DFT results

MoHfSi in Pnma
functional: RPBE
adsorption energy of N by RPBE: -2.21 eV

RhCu8Sr7O16 in I4/mmm
functional: r2SCAN+U
density: 5.96 g/cm³
energy above competing phases: 96 meV/atom

CrLuB4 in Pbam
functional: r2SCAN+rVV10
elongation of the equilibrium shape: 1.04
flatness of the equilibrium shape: 1.03
share of the equilibrium shape on its main form of face: 35 %
mean surface energy of the equilibrium shape: 3.16 J/m²
formation energy of a 5 nm particle: -0.517 eV per atom
sphericity of the equilibrium shape: 0.94

ZnRu2Sc3 in P4/mmm, He interstitial
functional: r²SCAN
binding energy of one added He atom: -2.11 eV
volume that one added He atom takes up: 9.7 Å³
change of the cell's net moment with one He atom added: 0.00 μB